DFT results

We ran transition-state theory on r²SCAN+rVV10 on the reaction O-H* + HfCp2Me2 → O-Hf(C5H5)2Me* + CH4 (HfCp2Me2 = bis(cyclopentadienyl)dimethylhafnium) on amorphous Al2O3 surface bearing 7.2 OH groups per nm² (1.11 nm² surface unit cell, gas-phase pressure of 10 Pa) (remark: this method missed its lab check on sticking probabilities; includes a surface proton's move; one patch of a glass that a learned potential made; the slab has a lower form) and found that its log10 of the net rate per site in s⁻¹ at 150 °C, ignoring competing reactions is 4.1, its log10 of the net rate per site in s⁻¹ at 250 °C, ignoring competing reactions is 3.8, its log10 of the net rate per site in s⁻¹ at 350 °C, ignoring competing reactions is 3.0 and its log10 of the net rate per site in s⁻¹ at 450 °C, ignoring competing reactions is 2.2.